| formula | symmetry | method | result |
|---|---|---|---|
| Ba$_{6}$ZnIn$_{5}$ | #65 | r2SCAN | volume-specific absorption cross-section σ$_{abs}$/V of a small sphere in H₂O (400–700 nm) 36 μm²/μm³; volume-specific absorption cross-section σ$_{abs}$/V of a small sphere in H₂O (700–1350 nm) 6.8 μm²/μm³ |
| AuIn$_{2}$S | #166 | r2SCAN | width of the hyperbolic frequency range 0.00 eV; mean imaginary part of the interband dielectric function from 800 to 2500 nm 31 |
| K$_{2}$SCl$_{6}$ | #225 | r²SCAN+rVV10 shifted to the HSE06 gap | long-wavelength limit of the optical refractive index n$_{∞}$ 2.19; clamped-ion dielectric permittivity ε(∞) 4.79; RI at 589 nm 2.39; Abbe number 6.3; absorption threshold for vertical transitions at α = 1 μm⁻¹ 2.94 eV; calculated absorption edge offset above E$_{g}$ 0.32 eV |
| Cs$_{2}$PbBe$_{2}$Se$_{4}$ | #12 | r²SCAN+rVV10 | minimum Be–Se interatomic distance 2.18 Å; minimum Pb–Se interatomic distance 3.01 Å; minimum Cs–Se interatomic distance 3.53 Å |
| Hf$_{2}$PdZn$_{16}$ | #160 | r2SCAN | palladium electric field gradient (V$_{zz}$) -1.80 ×10²¹ V/m²; asymmetry parameter of the electric field gradient at Pd 0.00; Pd quadrupolar coupling constant C$_{Q}$ (absolute value) 28.7 MHz; highest Pd NQR frequency 8.62 MHz |
| Ti$_{4}$Nb$_{2}$C$_{3}$As$_{3}$ | #15 | r2SCAN | DOS-weighted average of E − E$_{F}$ over occupied As 4s states -11.29 eV; 4p orbital population per As atom (occupied states) 3.7; DOS-weighted average of E − E$_{F}$ over occupied As 4p states -3.39 eV |
| Rb$_{2}$SnSe$_{2}$S | #2 | HSE06 | calculated direct band gap 3.01 eV; calculated electronic band gap E$_{g}$ with SOC included 2.87 eV; calculated lowest direct energy gap with spin–orbit effects 2.94 eV |
| Li$_{2}$PbThCl$_{8}$ | #2 | r²SCAN+rVV10 | minimum Li–Cl interatomic distance 2.32 Å; minimum Th–Cl interatomic distance 2.66 Å; minimum Pb–Cl interatomic distance 2.82 Å |
| SrPt$_{2}$Sn$_{2}$ | #12 | r2SCAN | volume-specific absorption cross-section σ$_{abs}$/V of a small sphere in H₂O (400–700 nm) 24 μm²/μm³; volume-specific absorption cross-section σ$_{abs}$/V of a small sphere in H₂O (700–1350 nm) 6.5 μm²/μm³ |
| Sc$_{6}$SnSb$_{2}$Se$_{3}$ | #12 | r2SCAN | average QTAIM charge of Sc 1.58 e; average QTAIM charge of Sn -1.70 e; average QTAIM charge of Sb -1.64 e; average QTAIM charge of Se -1.50 e |
| CaCuZn11 | C2/m | r2SCAN | average QTAIM charge of Ca 1.35 e; average QTAIM charge of Cu -0.32 e; average QTAIM charge of Zn -0.09 e |
| TiTaSe | #129 | r²SCAN+rVV10 | unscreened plasma energy of the conduction electrons 3.70 eV; minimum Drude plasma frequency over polarization directions 1.09 eV; first (lowest) plasmon energy 20.96 eV; solar absorptance α$_{s}$ (opaque) 51 %; light transmittance τ$_{v}$ of a 10 nm layer 31 %; width of the hyperbolic frequency range 0.20 eV |